First-principles data

one hydrogen atom introduced into the amorphous Ti42Si8N50 structure, mean over cells, at the highest saddle of the easiest endless path by r2SCAN (remark: a learned potential made the glass) => distance from H to the nearest host atom 1.53 Å, coordination number of H 3
one hydrogen atom introduced into the amorphous Mo2C structure, mean over cells, at the highest saddle of the easiest endless path by r2SCAN (remark: a learned potential made the glass) => distance from H to the nearest host atom 1.76 Å, coordination number of H 3
one hydrogen atom introduced into the amorphous Ru50Ta50 structure, mean over cells, at the highest saddle of the easiest endless path by r2SCAN (remark: a learned potential made the glass) => distance from H to the nearest host atom 1.79 Å, coordination number of H 3
one hydrogen atom introduced into the amorphous MoN structure, mean over cells, at the highest saddle of the easiest endless path by r2SCAN (remark: a learned potential made the glass) => distance from H to the nearest host atom 1.57 Å, coordination number of H 3.7
one hydrogen atom introduced into the amorphous Ti37Al27C36 structure, mean over cells, at the highest saddle of the easiest endless path by r2SCAN (remark: a learned potential made the glass) => distance from H to the nearest host atom 1.71 Å, coordination number of H 2.3
an extra H atom in amorphous Ta50N32O18, mean over cells, at the most stable site by r2SCAN (remark: a learned potential made the glass) => distance from H to the nearest host atom 1.96 Å, coordination number of H 2.7